DFT results

Task: estimate the r²SCAN+rVV10 with HSE06 band edges result for the point defect Pm_Pt in PtTeSe4 in C2/m (under the most favorable growth conditions for the defect).
Answer: formation energy with the Fermi level at midgap 0.63 eV

Task: estimate the DD-RSH-CAM result for the point defect Zn_i in 8H-ZnS (remark: further charges may be stable).
Answer: transition level ε(1+/2+) measured from the VBM 2.74 eV, transition level ε(1+/2+) measured down from the CBM 1.36 eV, transition level ε(0/1+) measured from the VBM 2.98 eV and transition level ε(0/1+) measured down from the CBM 1.12 eV

Q: What does r²SCAN with HSE06 band edges give for the point defect F_S in MgAg2SiSe3S in Cm (under the most favorable growth conditions for the defect)?
A: The formation energy with the Fermi level at midgap is 1.70 eV.

Q: What does r2SCAN meta-GGA give for a Rh2ScGe(001) slab in I4/mmm (top layer 2 Rh, then ScGe)?
A: The vacuum work function is 4.8 eV.

Q: What does r2SCAN meta-GGA give for a Co2Si-type SnPd2(001) slab (top layer Pd, then Sn)?
A: The specific surface energy is 1.3 J m-2.

Q: What does r²SCAN+rVV10 give for a GeTe2(001) slab in I-42d (top layer Ge, then 2 Te, from the bulk band edges)?
A: The IP is 5.3 eV.

Q: What does r²SCAN+rVV10 give for IrSr3Ba in Cmc2_1?
A: The calculated single-layer band gap is 0.00 eV.

Task: estimate the HSE06 hybrid DFT result for the point defect Mg_Ti in tetragonal TiSrO3 (remark: sensitive to the host's soft mode; the perfect host can distort, which the reference lacks; the host may rearrange around Mg_Ti(0); shallow levels aren't counted).
Answer: maximum stable charge 0 e

Q: What does r2SCAN meta-GGA give for the O_N–P_Si center in beta-Si3N4 in P6_3/m (remark: some electrons of O_N–P_Si(-4) may be the host's own; O_N–P_Si(-4) may not be converged)?
A: The metastable transition level ε(4-/3-) measured from the VBM is 4.29 eV.

Task: estimate the HSE06 hybrid DFT result for a Fe2Sr3O8(110) slab in C2/m (top layer half a layer of Sr, then Sr and O, from the bulk band edges).
Answer: IP 4.7 eV

Task: estimate the r²SCAN+rVV10 result for an ordered BaTe0.5Se0.5(21-34) slab in R-3m (top layer Ba2TeSe, then Ba2TeSe, from the bulk band edges).
Answer: IP 4.5 eV

Q: What does HSE06 hybrid DFT give for the point defect H_i in HgBaSe2 in Pmc2_1?
A: The transition level ε(1-/1+) measured from the VBM is 1.30 eV and the transition level ε(1-/1+) measured down from the CBM is 0.27 eV.

Q: What does r²SCAN with HSE06 band edges give for Si on Ga's site in Ga2SiS in I-42d (in the growth that favours it most)?
A: The formation energy at the VBM for charge state +1 is -0.08 eV, the formation energy at the VBM for charge state 0 is 1.61 eV and the formation energy at the VBM for charge state -1 is 3.10 eV.

Q: What does r²SCAN with HSE06 band edges give for interstitial Cu in chalcopyrite CuInSe2 in I-42d (in the growth that favours it most)?
A: The formation energy with the Fermi level at midgap is 0.98 eV.

Task: estimate the r²SCAN with HSE06 band edges result for Mg on Al's site in CaAlO(BO3) in Ccc2 (remark: further charges may be stable).
Answer: 300 K emission peak width (FWHM) for capture of a CBM electron by the 0 charge state 0.78 eV

Task: estimate the r²SCAN with HSE06 band edges result for the point defect F_O in Bi2BaB4O10 in P2_1/c (4e (0.44, 0.12, 0.41)).
Answer: transition level ε(0/1+) measured from the VBM 3.48 eV and transition level ε(0/1+) measured down from the CBM 1.22 eV

Q: What does r²SCAN+rVV10 with HSE06 band edges give for Cd vacancy in Ag2CdSnSeS3 in Cm (in the growth that favours it most) (remark: further charges may be stable)?
A: The formation energy at the VBM for charge state 0 is 1.77 eV and the formation energy at the VBM for charge state -2 is 2.74 eV.

Q: What does r²SCAN+rVV10 give for a random mixed crystal of BxSb1−xN (x = 0.964) in P6_3/mmc (remark: The cell didn't keep the structure that is given, since its atoms moved up to 1.2 Å from their sites, so its values are those of a distorted form)?
A: The E_form is -1.3 eV/atom.

Q: What does r2SCAN meta-GGA give for the (100) surface of NdRh3C in Pm-3m (ending in Rh2C over NdRh)?
A: The vacuum work function is 5.2 eV.

Q: What does HSE06 hybrid DFT give for the (100) surface of LuTiO3 in Pnma (ending in 2 O over Lu, from the bulk band edges)?
A: The CBM depth below vacuum is 1.6 eV.

Task: estimate the r²SCAN+rVV10 with HSE06 band edges result for the point defect Mo_Bi in BiF5 in I4/m (assuming phase equilibrium with the bulk decomposition products) (remark: further charges may be stable).
Answer: formation energy at the VBM for charge state +1 -1.49 eV

Q: What does r²SCAN with HSE06 band edges give for the point defect C_O in gamma-Y2Si2O7 in P2_1/c (Wyckoff site 2a, x = 0, y = 0, z = 0) (remark: further charges may be stable)?
A: The ZPL energy for hole capture by the -1 charge state is 3.76 eV, the relaxation energy E_rel (hole capture, initial charge -1) is 1.45 eV, the mean phonon energy of the q → q + 1 hole-capture transition with q = -1 is 63 meV, the lower limit of the Huang-Rhys parameter for hole capture at q = -1 is 22.9, the classical barrier for nonradiative hole capture in charge state -1 is 0.92 eV and the PL band maximum ħω_max for radiative capture of a VBM hole in charge state -1 is 2.31 eV.

Q: What does HSE06 hybrid DFT give for the point defect V_Te in ordered Mg0.5Cd0.5Te in Pmn2_1 (Wyckoff site 2a, x = 0, y = 0.41, z = 0.88) (remark: further charges may be stable)?
A: The transition level ε(0/2+) measured from the VBM is 1.16 eV, the transition level ε(0/2+) measured down from the CBM is 1.19 eV, the transition level ε(2-/0) measured from the VBM is 2.10 eV and the transition level ε(2-/0) measured down from the CBM is 0.25 eV.

Q: What does r2SCAN meta-GGA give for a NiCr3S6O24(01-12) slab in R3 (top layer O, then half a layer of O and O)?
A: The vacuum work function is 8.1 eV.